Computed values

* CuAu-type In$_{0.5}$Ga$_{0.5}$As, Si-on-In substitution next to a vacant In site (Si$_{\mathrm{In}}$–Va$_{\mathrm{In}}$), In and Ga in alternate (001) planes (the real alloy is mostly random), charge -2, Cs symmetry, local vibrational mode: the 3rd highest of 3: r2SCAN ²⁸Si→³⁰Si isotope shift of the harmonic frequency for the defect's Si atom -9.2 cm-1
* GaAs, C-on-As substitution next to a Te-on-As substitution (C$_{\mathrm{As}}$–Te$_{\mathrm{As}}$), charge 0, Cs symmetry, local vibrational mode: the 2nd highest of 3: r2SCAN change in harmonic wavenumber when the defect's carbon-12 atom is replaced by carbon-13 -20.8 cm-1
* diamond-cubic Ge in Fd-3m, O on Ge's site, at the measured lattice, charge -1, C2v symmetry, local vibrational mode: the 2nd highest of 2: r2SCAN harmonic ¹⁶O → ¹⁸O isotope shift for the defect O atom -6.0 cm-1
* GaP, Mg-on-Ga substitution next to a Si-on-Ga substitution (Mg$_{\mathrm{Ga}}$–Si$_{\mathrm{Ga}}$), charge 0, Cs symmetry, local vibrational mode: the 2nd highest of 4 found about its light atoms: r2SCAN ²⁸Si→³⁰Si isotope shift of the harmonic frequency for the defect's Si atom -8.2 cm-1
* 4H-SiC in P63mc, Ti on Si's site next to interstitial F, 4H polytype, charge +1, nearly C3v symmetry, local vibrational mode: the only one, mainly a stretch of C-F: r2SCAN (remark: may lie within the host's longitudinal optical band) change in harmonic vibrational frequency when carbon-13 replaces one carbon-12 atom 1.44 Å from the defect's fluorine -12.4 cm-1
* rhombohedral perovskite LaAlO$_{3}$, N-on-O substitution next to a vacant Al site (N$_{\mathrm{O}}$–Va$_{\mathrm{Al}}$), charge +2, C1 symmetry, local vibrational mode: the 2nd highest of 3 found about its light atoms, an asymmetric O-N-O stretch: r2SCAN (remark: its lab check passed, but had no case like this) harmonic wavenumber shift Δν for ¹⁵N-for-¹⁴N substitution at the defect's nitrogen atom -24.9 cm-1, change in harmonic vibrational frequency on ¹⁸O labelling of one ¹⁶O lying 1.27 Å from the N of the defect -19.8 cm-1
* α-quartz GeO2 in P3121, Al on Ge's site next to N on O's site, charge +1, C1 symmetry, local vibrational mode: the 3rd highest of 5 found about its light atoms, in a phonon gap: r2SCAN (remark: its lab check passed, but had no case like this) harmonic wavenumber shift Δν for ¹⁵N-for-¹⁴N substitution at the defect's nitrogen atom -3.4 cm-1
* ZnO, S-on-O substitution next to a vacant Zn site (S$_{\mathrm{O}}$–Va$_{\mathrm{Zn}}$), charge -2, Cs symmetry, local vibrational mode: the 2nd highest of 4 found about its light atoms, in a phonon gap: r2SCAN (remark: its lab check passed, but had no case like this) harmonic isotope shift for ³²S → ³⁴S at the S atom of the defect -6.0 cm-1
* A-La$_{2}$O$_{3}$, Si-on-La substitution next to the H interstitial (Si$_{\mathrm{La}}$–H$_{\mathrm{i}}$), charge +2, C1 but nearly Cs symmetry, local vibrational mode: the 5th highest of 7, mainly a stretch of O-Si: r2SCAN (remark: its lab check passed, but had no case like this; may depend on the cell's size and k-points) ²⁸Si→³⁰Si isotope shift of the harmonic frequency for the defect's Si atom -4.3 cm-1, change in harmonic vibrational frequency on ¹⁸O labelling of one ¹⁶O lying 1.67 Å from the Si of the defect -29.5 cm-1
* GaN, B-on-Ga substitution next to a Mn-on-Ga substitution (B$_{\mathrm{Ga}}$–Mn$_{\mathrm{Ga}}$), charge +1, C1 symmetry, local vibrational mode: the 3rd highest of 10: r2SCAN (remark: may lie within the host's longitudinal optical band) change in harmonic wavenumber when the defect's boron-11 atom is replaced by boron-10 14.0 cm-1
* alpha-Al$_{2}$O$_{3}$, C-on-Al substitution next to an Y-on-Al substitution (C$_{\mathrm{Al}}$–Y$_{\mathrm{Al}}$), charge -1, C1 symmetry, local vibrational mode: the highest of 2 found about its light atoms: r2SCAN (remark: its lab check passed, but had no case like this; the structure may be metastable in r2SCAN) change in harmonic wavenumber when the defect's carbon-12 atom is replaced by carbon-13 -28.0 cm-1, change in harmonic vibrational frequency on ¹⁸O labelling of one ¹⁶O lying 1.46 Å from the C of the defect -6.6 cm-1
* bixbyite In$_{2}$O$_{3}$, C-on-O substitution next to a F-on-O substitution (C$_{\mathrm{O}}$–F$_{\mathrm{O}}$), charge -1, C1 symmetry, local vibrational mode: the highest of 3: r2SCAN (remark: its lab check passed, but had no case like this) change in harmonic wavenumber when the defect's carbon-12 atom is replaced by carbon-13 -27.1 cm-1
* wurtzite AlN in P63mc, B on Al's site next to Si on Al's site, charge 0, C1 symmetry, local vibrational mode: the 2nd highest of 3, mostly of atoms other than the defect's B and Si, in a phonon gap: r2SCAN (remark: its lab check passed, but had no case like this) change in harmonic wavenumber when the defect's boron-11 atom is replaced by boron-10 1.4 cm-1
* tetragonal SrTiO$_{3}$, vacant Ti site next to the H interstitial (Va$_{\mathrm{Ti}}$–H$_{\mathrm{i}}$), charge -3, C1 but nearly Cs symmetry, local vibrational mode: the only one, mainly a stretch of O-H: r2SCAN (remark: the perfect host has unstable modes in r2SCAN) deuterium isotopic shift Δν in the harmonic approximation (D substituted for the defect H) -982.1 cm-1, H/D wavenumber ratio in the harmonic approximation on deuteration of the defect 1.373, change in harmonic vibrational frequency on ¹⁸O labelling of one ¹⁶O lying 0.97 Å from the H of the defect -11.8 cm-1
* ordered Hf$_{0.5}$Zr$_{0.5}$O$_{2}$ in Pc, N-on-O substitution next to an Y-on-Zr substitution (N$_{\mathrm{O}}$–Y$_{\mathrm{Zr}}$), polar orthorhombic phase, Hf and Zr in alternate (001) planes, charge 0, at a 3-fold site of O, C1 symmetry, local vibrational mode: the only one: r2SCAN (remark: its lab check passed, but had no case like this; may lie within the host's longitudinal optical band) harmonic wavenumber shift Δν for ¹⁵N-for-¹⁴N substitution at the defect's nitrogen atom -14.8 cm-1, change in harmonic vibrational frequency on ¹⁸O labelling of one ¹⁶O lying 1.55 Å from the N of the defect -10.6 cm-1
* o-HfO$_{2}$ in Pca2$_{1}$, Zr-on-Hf substitution next to the H interstitial (Zr$_{\mathrm{Hf}}$–H$_{\mathrm{i}}$), charge -1, C1 symmetry, local vibrational mode: the 2nd highest of 3: r2SCAN deuterium isotopic shift Δν in the harmonic approximation (D substituted for the defect H) -374.6 cm-1, H/D wavenumber ratio in the harmonic approximation on deuteration of the defect 1.386
* monoclinic ZrO$_{2}$ in P2$_{1}$/c, C-on-O substitution next to a Ga-on-Zr substitution (C$_{\mathrm{O}}$–Ga$_{\mathrm{Zr}}$), charge +1, at a 3-fold site of O, C1 symmetry, local vibrational mode: the 2nd highest of 2, an asymmetric O-C-O stretch: r2SCAN (remark: its lab check passed, but had no case like this; the structure may be metastable in r2SCAN) change in harmonic wavenumber when the defect's carbon-12 atom is replaced by carbon-13 -18.0 cm-1, change in harmonic vibrational frequency on ¹⁸O labelling of one ¹⁶O lying 1.43 Å from the C of the defect -14.1 cm-1
* c-BAs, C-on-As substitution next to a C-on-As substitution (C$_{\mathrm{As}}$–C$_{\mathrm{As}}$), charge 0, Cs symmetry, local vibrational mode: the 9th highest of 12 found about its light atoms, in a phonon gap: r2SCAN (remark: its lab check passed, but had no case like this; the structure may be metastable in r2SCAN; a nearby empty level may soften the modes too much; further local modes may be missing) harmonic vibrational frequency shift on substituting ¹³C for both ¹²C atoms of the defect -6.1 cm-1
* 2H-MoS2 in P63/mmc, F on S's site next to interstitial H, 2H polytype, at the measured lattice, charge -1, Cs symmetry, local vibrational mode: the 2nd highest of 4: r2SCAN deuterium isotopic shift Δν in the harmonic approximation (D substituted for the defect H) -319.3 cm-1, H/D wavenumber ratio in the harmonic approximation on deuteration of the defect 1.399
* beta-Ga2O3 in C2/m, Li on Ga's site next to Si on Ga's site, charge +1, at a 4-fold site of Ga, C1 symmetry, local vibrational mode: the 2nd highest of 3, mainly a stretch of O-Si: r2SCAN (remark: its lab check passed, but had no case like this; may lie within the host's longitudinal optical band) ²⁸Si→³⁰Si isotope shift of the harmonic frequency for the defect's Si atom -8.7 cm-1, change in harmonic vibrational frequency on ¹⁸O labelling of one ¹⁶O lying 1.66 Å from the Si of the defect -16.7 cm-1
* 2H-WSe$_{2}$, N-on-Se substitution next to a vacant Se site (N$_{\mathrm{Se}}$–Va$_{\mathrm{Se}}$), 2H polytype, at the measured lattice, charge 0, C1 but nearly C3v symmetry, local vibrational mode: the highest of 3, mainly a stretch of W-N: r2SCAN harmonic wavenumber shift Δν for ¹⁵N-for-¹⁴N substitution at the defect's nitrogen atom -22.8 cm-1
* C in Fd-3m, B on a lattice site next to a native C interstitial (B$_{\mathrm{C}}$–C$_{\mathrm{i}}$), charge 0, C1 but nearly Cs symmetry, local vibrational mode: the highest of 2, mainly a stretch of C-C: r2SCAN change in harmonic wavenumber when the defect's carbon-12 atom is replaced by carbon-13 -46.4 cm-1, Δω$_{harm}$ (¹²C→¹³C, one C at 1.25 Å from defect C) -29.3 cm-1